Simulation summary

We ran HSE on a neutral missing yttrium atom in Ge2 Mn2 Y1 [I4/mmm, #139] (25-site supercell) and found that its mean density of states in a window of roughly ±0.4 eV centred on EF is 0.264 states/eV per atom, its DOS spin polarization near EF is -16.94 %, its total magnetization of the cell is 40.09 μB and its maximum atom-resolved spin moment is 4.123 μB. We ran optB88-vdW on Al substituting for Ge in LaIr2SnGe [P4/nmm] (1 in 8) (remark: doubtful: it includes the strain energy of another functional's geometry) and found that its ΔE_sub is -0.48 eV. We ran optB86b-vdW on the (112̄0) C1 N2 O2 Y2 surface [P3̄m1, #164] (7.4 Å thick) (remark: doubtful: it includes the strain energy of another functional's geometry) and found that its specific surface energy is 1.19 J/m2. When Cr substituting for Nb in NbIr [P4/mmm] (1 in 16) is calculated with HSE, the mean density of states in a window of roughly ±0.4 eV centred on EF is 0.548 states/eV per atom. When a neutral missing tantalum atom (site 3 of 3) in S7 Se1 Ta3 W1 [Cm, #8] (36-atom supercell, referenced to the pure elements) is calculated with HSE (remark: doubtful: it includes the strain energy of another functional's geometry), the defect formation energy is 6.58 eV. When Cr1 Ta2 [I4/mmm, #139] is calculated with r2SCAN+rVV10, the mean density of states in a window of roughly ±0.4 eV centred on EF is 1.057 states/eV per atom. When C3 Cu2 K2 Si1 [I4mm, #107] is calculated with r²SCAN, the hole eff. mass (directional harmonic avg.) is 0.990 m0 and the formation energy referenced to the P4/mmm phases of KCuC₂ and KCuSi₂ is 146.0 meV/atom. When a silicon atom occupying an aluminum lattice site in Al6 Ge5 [R3̄c, #167] (site fraction 1/24) is calculated with r²SCAN (remark: doubtful), the ΔE_sub is 1.27 eV. We ran r²SCAN on an oxygen atom occupying a boron lattice site (6-fold site) in B4 Ir3 Zr1 [P6₃/m, #176] (site fraction 1/16) and found that its ΔE_sub is 0.43 eV. When neutral antisite sulfur on the tellurium sublattice (site 1 of 6) in Cd5 S1 Te6 Zn2 [P1, #1] (28-atom supercell, referenced to the pure elements) is calculated with MACE-MPA-0+D3(BJ) (machine-learned potential), the defect formation energy is -0.66 eV. We ran r²SCAN on a tellurium atom occupying a copper lattice site in chalcopyrite CuBSe₂ (site fraction 1/10) and found that its ΔE_sub is 3.88 eV. We ran HSE12 on neutral hydrogen at an interstitial site in Al1 In5 [Cmmm, #65] (36-site supercell) and found that its mean density of states in a window of roughly ±0.4 eV centred on EF is 0.368 states/eV per atom. When the (100) Ag2 Pd5 Sc1 surface [I4/mmm, #139] (9.9 Å thick) is calculated with r²SCAN, the work function is 4.51 eV. We ran TASK on the (111) surface of Li2PtH6 [Fm-3m] (7.6 Å film) and found that its VBM depth below vacuum is 6.63 eV. We ran PET-MAD-S 1.6+D3(BJ) (machine-learned potential) on zirconium(IV) selenide (ZrSe₂) [R3̄m, #166] and found that its bulk modulus B0 is 35 GPa. When Rh3 Ta1 [P6₃/mmc, #194] is calculated with r2SCAN-L, the mean density of states in a window of roughly ±0.2 eV centred on EF is 0.697 states/eV per atom. When ordered MoS₁.₂₅Se₀.₅Te₀.₂₅ [Pm, #6] is calculated with r2SCAN+D3(BJ) (remark: doubtful), the effective mass of electrons is 0.69 m0. We ran HSE on Cr1 Ir1 Si1 V1 [F4̄3m, #216] (remark: doubtful: it includes the strain energy of another functional's geometry) and found that its heat of formation is -0.45 eV atom⁻¹. We ran LDA on neutral antisite silicon on the rhodium sublattice in YRS (YbRh₂Si₂) [I4/mmm, #139] (25-atom supercell, referenced to the pure elements) (remark: doubtful: it includes the strain energy of another functional's geometry) and found that its defect formation energy is 2.43 eV. When neutral antisite silicon on the carbon sublattice (site 2 of 2) in ordered Ge₀.₅Si₅.₅C [Cm, #8] (28-atom supercell, referenced to the pure elements) is calculated with HSE (remark: doubtful: it includes the strain energy of another functional's geometry), the defect formation energy is -1.16 eV. When the (110) surface of ScNbO4 [C2/m] (3.7 Å film) is calculated with r2SCAN+rVV10, the conduction band minimum below the vacuum level is 2.92 eV. We ran r²SCAN on the (001) surface of Zr2TiRh3 [Immm] (21.9 Å film) and found that its ⟨dNN⟩ is 2.649 Å, its film thickness (nucleus to nucleus) is 19.60 Å and its shortest interatomic distance is 2.568 Å. When the (010) surface of Pb3SSeTe [P21/m] (8.7 Å film) is calculated with GGA-PBEsol, the theoretical min. direct gap is 1.132 eV. When a cadmium atom occupying a gold lattice site in Au2 Ga1 Zr1 [Fm3̄m, #225] (site fraction 1/16) is calculated with r2SCAN+D3(BJ)+SOC, the ΔE_sub is 0.91 eV. We ran r2SCAN+SOC on the (112̄0) C3 Si1 Ti1 W1 surface [P3m1, #156] (6.3 Å thick) and found that its theoretical Eg is 0.00 eV. We ran optB88-vdW on the neutral indium self-interstitial in In2 Ir1 [Fm3̄m, #225] (24-site supercell) and found that its mean density of states in a window of roughly ±0.4 eV centred on EF is 0.419 states/eV per atom. We ran r2SCAN+D3(BJ) on neutral antisite titanium on the platinum sublattice in Pt2 S2 Se4 Ti1 [P3̄m1, #164] (36-atom supercell, referenced to the pure elements) and found that its defect formation energy is -1.89 eV. When a niobium atom occupying a vanadium lattice site (14-fold site) in V8 W1 [I4/mmm, #139] (site fraction 1/24) is calculated with r2SCAN+rVV10, the ΔE_sub is 0.24 eV. We ran LDA on a neutral missing tin atom in Si1 Sn3 Zr5 [P6₃/mcm, #193] (36-atom supercell, referenced to the pure elements) (remark: doubtful: it includes the strain energy of another functional's geometry) and found that its defect formation energy is 4.43 eV. We ran r2SCAN+SOC on a gallium atom occupying a gold lattice site in Au1 C3 V4 [P6₃/mmc, #194] (Ga doping level: 25%) and found that its mean density of states in a window of roughly ±0.4 eV centred on EF is 0.518 states/eV per atom. When the (100) In1 O8 V2 Y1 surface [I4̄m2, #119] (7.0 Å thick) is calculated with HSE, the theoretical Eg is 4.24 eV. We ran HSE on the (001) surface of ScMnGe [P4/nmm] (20.2 Å film) (remark: doubtful) and found that its work function is 2.88 eV.